First-principles data

Within r2SCAN+rVV10, CaO:Be (rock salt, 4 Be_Ca in 16 f.u.) (one quasi-random cell, stress-free, space group P1) (remark: not checked against measurements) is found to have an average bond length at the Be sites of 1.578 Å, a minimum Be bond distance d_min of 1.513 Å, an effective number of nearest neighbors around Be of 3, a maximum atomic displacement of Be relative to its ideal position of 1.43 Å, an average bond length at the Ca sites of 2.356 Å and a minimum Ca bond distance d_min of 2.212 Å.